BaCa2O3 (P-3m1, No. 164)
functional: r2SCAN
bulk modulus: 98 GPa

Mg3TiPd4 (P4/mmm, No. 123)
functional: r2SCAN
bulk modulus: 104 GPa